Calculated properties

With PET-OMat-S (machine-learned potential), we obtain for a neutral Ti vacancy (14-fold site) in Ti6CoGa2 (P-62m) (27-atom cell, from the pure elements) a formation energy of 2.54 eV.